{"compound": "ordered Cd0.5Zn0.5Sb2", "space_group": "No. 22", "system": "(311) facet", "method": "r2SCAN+rVV10", "surface energy [J/m²]": 0.49}
{"compound": "Ca2Rh3In", "space_group": "R-3m", "system": "(10-11) surface", "method": "DFT-r2SCAN", "surface energy [J/m²]": 1.26}
{"compound": "NaPbPt6O8", "space_group": "Pm-3", "system": "(100) surface, another cut", "method": "DFT-PBEsol", "surface energy [J/m²]": 1.69}
{"compound": "RuWB4", "space_group": "No. 187", "system": "(21-30) facet", "method": "DFT-r2SCAN", "surface energy [J/m²]": 3.08}
{"compound": "ordered CsHg0.5Cd0.5F3", "space_group": "No. 225", "system": "(100) facet, alternate slab termination", "method": "DFT-PBEsol", "surface energy [J/m²]": 0.41}
{"compound": "V4Hf3N8", "space_group": "No. 194", "system": "(11-23) facet", "method": "DFT-r2SCAN", "surface energy [J/m²]": 2.21}
{"compound": "Cu4AlSi", "space_group": "P21/m", "system": "(10-2) surface", "method": "DFT-r2SCAN", "surface energy [J/m²]": 1.25}
{"compound": "MgLiNaSiS4", "space_group": "No. 7", "system": "(010) facet", "method": "r2SCAN+rVV10", "surface energy [J/m²]": 0.49}
{"compound": "Ta3Hg2Se6", "space_group": "No. 156", "system": "(0001) facet", "method": "r2SCAN+rVV10", "surface energy [J/m²]": 0.20}
{"compound": "Co3Mn3Ge2P", "space_group": "No. 189", "system": "(10-10) facet", "method": "DFT-r2SCAN", "surface energy [J/m²]": 1.71}
{"compound": "SrAl2Ge2As2", "space_group": "R-3m", "system": "(01-15) surface", "method": "r2SCAN+rVV10", "surface energy [J/m²]": 0.89}
{"compound": "Hf6Cs2O13", "space_group": "No. 12", "system": "(100) facet", "method": "DFT-r2SCAN", "surface energy [J/m²]": 0.79}
{"compound": "Sn6SiO8", "space_group": "No. 216", "system": "(331) facet", "method": "DFT-r2SCAN", "surface energy [J/m²]": 0.42}
{"compound": "TiVO3", "space_group": "R3c", "system": "(0001) surface", "method": "r2SCAN+U", "remark": "may be polar", "surface energy [J/m²]": 1.55}
{"compound": "Ba4InSnSb2O12", "space_group": "R-3m", "system": "(11-26) surface", "method": "DFT-PBEsol", "surface energy [J/m²]": 0.89}
{"compound": "AlZnNOF6", "space_group": "No. 12", "system": "(111) facet", "method": "r2SCAN+rVV10", "remark": "perhaps lowered by a distortion", "surface energy [J/m²]": 0.66}
{"compound": "TiGaBiSrO6", "space_group": "No. 6", "system": "(11-1) facet", "method": "DFT-r2SCAN", "surface energy [J/m²]": 1.03}
{"compound": "Ga2AuIr8Ta9Ge7", "space_group": "No. 44", "system": "(110) facet", "method": "DFT-r2SCAN", "surface energy [J/m²]": 2.58}
{"compound": "Ca3HfSn2N6", "space_group": "P-3m1", "system": "(01-14) surface", "method": "r2SCAN+rVV10", "surface energy [J/m²]": 1.19}
{"compound": "RbBaYWO6", "space_group": "P42/mmc", "system": "(210) surface", "method": "DFT-r2SCAN", "surface energy [J/m²]": 1.09}
{"compound": "Hg2Er", "space_group": "No. 191", "system": "(11-22) facet", "method": "DFT-r2SCAN", "surface energy [J/m²]": 0.90}
{"compound": "NiHf3O", "space_group": "No. 63", "system": "(001) facet, NSP calculation", "method": "DFT-r2SCAN", "surface energy [J/m²]": 1.89}
{"compound": "RbNi2CoO6", "space_group": "C2/m", "system": "(001) surface, no spin", "method": "r2SCAN+U", "surface energy [J/m²]": 0.41}
{"compound": "IrRhO4", "space_group": "No. 113", "system": "(102) facet", "method": "DFT-r2SCAN", "surface energy [J/m²]": 1.89}
{"compound": "SnPtS3", "space_group": "No. 148", "system": "(0001) facet", "method": "r2SCAN+rVV10", "surface energy [J/m²]": 0.20}
{"compound": "Si27As4", "space_group": "No. 217", "system": "(110) facet", "method": "DFT-r2SCAN", "surface energy [J/m²]": 1.46}
{"compound": "Cu2Mg11Sb8", "space_group": "No. 2", "system": "(111) facet", "method": "DFT-r2SCAN", "surface energy [J/m²]": 0.43}
{"compound": "Ga5CsSb6", "space_group": "No. 134", "system": "(001) facet", "method": "r2SCAN+rVV10", "surface energy [J/m²]": 0.24}
{"compound": "Ga3O3N", "space_group": "No. 176", "system": "(10-10) facet", "method": "DFT-r2SCAN", "surface energy [J/m²]": 1.36}
{"compound": "Zr3ScTe4", "space_group": "No. 164", "system": "(10-14) facet", "method": "r2SCAN+rVV10", "surface energy [J/m²]": 0.94}
{"compound": "Hf8C3N2", "space_group": "No. 12", "system": "(110) facet", "method": "DFT-r2SCAN", "surface energy [J/m²]": 2.35}
{"compound": "Ir2Si3", "space_group": "No. 194", "system": "(20-21) facet", "method": "DFT-r2SCAN", "surface energy [J/m²]": 1.53}